DFT results

Within HSE06, a bismuth–sulfur defect pair (Bi_Si–S_Si) in Si (charge 0, spin 1/2, about Cs symmetry, nucleus: Si with 1 S at 2.30 Å and 3 Si at 2.33 to 2.36 Å, 4.0 Å from the atom with the most spin) (remark: probably depends on the cell's size; the isotropic part lacks core polarization) is found to have a principal ²⁹Si hyperfine value (smallest in size) of -9.33 MHz, a principal ²⁹Si hyperfine value (middle in size) of -9.71 MHz and a principal ²⁹Si hyperfine value (largest in size) of -34.1 MHz.

Within HSE06, substitutional selenium on the nitrogen site (Se_N) in β-N4Si3 (charge -2, spin 1/2, on the N site with 3 Si at a mean 1.74 Å, about C1 symmetry, nucleus: Si with 4 N at 1.70 to 1.75 Å, 5.51 Å from the atom with the most spin) (remark: this charge is never the stable one; the isotropic part lacks core polarization) is found to have a principal ²⁹Si hyperfine value (smallest in size) of -14.4 MHz, a principal ²⁹Si hyperfine value (middle in size) of -14.5 MHz and a principal ²⁹Si hyperfine value (largest in size) of -17.3 MHz.